First-principles data

Calculations on GaRh2Sc6 [Immm, orthorhombic] with r²SCAN yield a plasma frequency of 1.54 eV, a rms Fermi velocity of 1.36 ×10⁵ m/s, a resistivity times mean free path of 32.4 ×10⁻¹⁶ Ω m², a lowest plasma frequency of 1.30 eV, a highest plasma frequency of 1.76 eV and a resistivity times mean free path along best axis of 24.2 ×10⁻¹⁶ Ω m².

With r²SCAN, we obtain for RhIr [R-3m] (remark: metallic, and in good metals electrons carry most of the heat) an electronic thermal conductivity by Wiedemann Franz at 300 K of 130 W/(m K), a bulk over shear modulus of 1.64, a longitudinal sound speed of 5.86 km/s, a transverse sound speed of 3.40 km/s, a mean sound speed of 3.77 km/s, a Debye temperature of 467 K and a minimum lattice thermal conductivity of 1.2 W/(m K).

Calculations on Ca3Al4Si6 [P-3m1] with r²SCAN yield a plasma frequency of 2.23 eV, a rms Fermi velocity of 5.75 ×10⁵ m/s, a resistivity times mean free path of 63.1 ×10⁻¹⁶ Ω m², a lowest plasma frequency of 0.41 eV, a highest plasma frequency of 2.72 eV and a resistivity times mean free path along best axis of 43.0 ×10⁻¹⁶ Ω m².

With r²SCAN, we obtain for Ga10Os3Er2 [P4/mbm, tetragonal] a reflectance (450 nm) of 46 %, a reflectance (550 nm) of 46 %, a reflectance (633 nm) of 45 % and a reflectance (650 nm) of 45 %.